Simulation summary

compound & space group & functional & remark & net spin moment [μB/atom] \\
\hline
FeOCl-type ZrNI & - & r2SCAN+D4 & - & 0.00 \\
CsCl-type LiPd & - & DFT (r2SCAN) & - & 0.00 \\
Al1 Re1 Th1 & Imma & r2SCAN+rVV10 & - & 0.00 \\
Hg2 P2 Se6 & R-3 & HSE06+D3 & - & 0.00 \\
Ba2YTaO6 & Fm-3m & hybrid DFT (HSE06) & - & 0.00 \\
D1a MoNi4 & - & DFT (r2SCAN) & - & 0.00 \\
ordered Sr0.5Ca0.5Tl8 & P4/mmm & DFT (r2SCAN) & - & 0.00 \\
Ga2AsSeI & Pmn21 & rev-vdW-DF2 & - & 0.00 \\
A15 Nb3Ga & - & DFT (PBE) & - & 0.00 \\
Lu1 Mo1 N3 & Pna2_1 & r2SCAN+rVV10 & - & 0.00 \\
Au1 Ca4 Ni1 & Pmc2_1 & DFT (r2SCAN) & - & 0.00 \\
I2 La2 O8 & Pca2_1 & r2SCAN+D4 & - & 0.00 \\
Cu2 Lu2 S3 Se1 & P3m1 & DFT (r2SCAN) & - & 0.00 \\
vacancy-ordered double perovskite Rb2TeCl6 & - & vdW-DF-cx & - & 0.00 \\
C3 Cd1 N3 Na1 S3 & P6_3/m & DFT (r2SCAN) & - & 0.00 \\
Al1 Na3 Sb2 & Ibam & r2SCAN+rVV10 & - & 0.00 \\
Cu2 S4 Ti1 & P-3m1 & DFT (r2SCAN) & the magnetic order is undecided & 0.08 \\
Cl6 Na2 Pb1 & P312 & DFT (r2SCAN) & - & 0.00 \\
Ru1 Sb1 Th1 & P-62m & DFT (r2SCAN) & - & 0.00 \\
Sr2PbO4-type Cd2SnO4 & - & DFT (r2SCAN) & - & 0.00 \\
Ba2 H2 O2 Pt1 & I4/mmm & DFT (r2SCAN) & - & 0.00 \\
Ge1 Li2 S4 Sn1 & Cm & DFT (PBEsol) & - & 0.00 \\
Br2 Cl1 K1 O2 & C2 & DFT (r2SCAN) & - & 0.00 \\
Al1 F4 Na1 & C2 & DFT (r2SCAN) & - & 0.00 \\
LaAsS & Pnma & r2SCAN+rVV10 & - & 0.00 \\
As1 Ca1 Na1 & Pnma & DFT (r2SCAN) & - & 0.00 \\
zinc blende MgSe & - & DFT (r2SCAN) & - & 0.00 \\
Cd1 O6 Sr2 Zn3 & P1 & DFT (r2SCAN) & - & 0.00 \\
Cs1 F6 Ga1 K1 Li1 & R-3m & DFT (r2SCAN) & - & 0.00 \\
NiAs-type TiTe & - & r2SCAN+rVV10 & the magnetic order is undecided & 0.04 \\
K2 Pd1 Se2 & Cmc2_1 & DFT (r2SCAN) & - & 0.00 \\
K2GeBr2Cl2 & Pbam & r2SCAN+rVV10 & - & 0.00 \\